{"formula": "Cd1 Hg2 Se1 Te2", "sg": "Cmc21", "case": "(010) surface, 11.7-Å-thick slab", "xc": "HSE12s", "electron affinity [eV]": 4.29}
{"formula": "PbSn2S2Se", "sg": "Cmc21", "case": "(110) surface, 17.0 Å film", "xc": "DFT-HSE06", "remark": "doubtful: the cells may differ in a second way, such as a distortion that only some of them made, so their differences needn't come from the stated change", "electron affinity [eV]": 3.33}